DFT results

At the optB88-vdW//r²SCAN+rVV10 level, the reaction C2H3O2* + H2 → AcOH + H* at a full inhibitor layer of acetic acid (bound by AcOH → C2H3O2* + ½ H2; 5.6 per nm²) on bare TiN(100) slab (1.78 nm² cell) (remark: r2SCAN+rVV10 missed its lab check on layers' densities and losses) shows a reaction energy from the separated reactants to the adsorbed products of 1.09 eV, a ΔE_rxn (separated reactants → separated products) of 2.93 eV and a gaseous product desorption energy of 1.84 eV.

According to transition-state theory on optB88-vdW//r²SCAN+rVV10, the reaction O-H* + MoCl5 → O-MoCl4* + HCl (with that O pulled off the surface) on surface-hydroxylated (-111)-oriented monoclinic HfO2 carrying 2.3 terminally bound and 2.3 bridged OH per nm² (1.31 nm² cell, gas at 10 Pa) (remark: r2SCAN+rVV10 missed its lab check on sticking probabilities; a lower path may exist; includes a rearrangement of the surface; other bonds change too; with estimated vibrations) has an Arrhenius parameter E_a for the rate constant from the adsorbed state at 250 °C of 1.31 eV and a common logarithm of the forward reaction rate coefficient (per second, from the adsorbed state) at 250 °C of 0.4.